First-principles data

In-Ga-Zn oxide (amorphous, 2:3:1 metal atomic ratio), Ga atom (neighbours O at 1.81, 1.83 and 1.88 Å; H at 1.56 Å; nearest metal Ga at 2.78 Å; 1.56 Å from the defect) at interstitial H (charge -1; as H on metal; nearest metals Ga at 1.6 Å, Ga at 2.3 Å, Ga at 2.5 Å, Ga at 2.7 Å and Ga at 3.0 Å) by r²SCAN ΔSCF (remark: not checked against measurements; a learned potential made the glass; usually not the lowest form at this charge; without the cell's charged background, about 0.2 eV higher per unit of positive charge) → Ga 2p BE shift vs. mean Ga BE of the defect-free film -0.45 eV
amorphous HfO2 surface at a coverage of 6.7 F atoms per nm², F atom (bonded to B, and to Hf of the surface; one of 2 alike) of intact adsorbed BF3, adsorption density 0.84 nm⁻² by PBEsol ΔSCF on r²SCAN+rVV10 geometries (remark: not checked against measurements; one small patch, and a learned potential made the glass; the surface is metastable, as it has a lower form) → F 1s core-electron binding energy shift (ΔCEBE) relative to F bound to B in an isolated BF3 molecule -2.90 eV
HfZrO4 in Pc, Al on Zr's site next to N on O's site, polar orthorhombic phase, Hf and Zr in alternate (001) planes, charge -1, spin 1/2, on the O site with 1 Hf and 2 Zr at a mean 2.11 Å, about C1 symmetry, nucleus: N with 1 Al at 1.97 Å, 1 Hf at 2.22 Å and 1 Zr at 2.25 Å, part of the defect and with the most spin by r²SCAN on HSE06 geometries (remark: in a test radical the isotropic part was over 25% off the all-electron value) → isotropic hyperfine parameter A_iso of ¹⁴N 47.7 MHz, nitrogen-14 anisotropic hyperfine parameter (A∥ − a)/2 38.1 MHz
TiN in Fm-3m, no. 225, ordered alloy with scandium at a site fraction x = 1/8 on the titanium sublattice, neutral Ti7ScN8 cell of symmetry Fm-3m, in tension along [100], other stresses relaxed by r²SCAN → Ti-N bond length (most elongated bond of this type) under a tensile strain of 0% 2.096 angstrom, Ti-N bond length (most elongated bond of this type) under a tensile strain of 1% 2.117 angstrom, Ti-N bond length (most elongated bond of this type) under a tensile strain of 2.5% 2.149 angstrom, Ti-N bond length (most elongated bond of this type) under a tensile strain of 5% 2.203 angstrom, Ti-N bond length (most elongated bond of this type) under a tensile strain of 7.5% 2.257 angstrom, Ti-N bond length (most elongated bond of this type) under a tensile strain of 10% 2.311 angstrom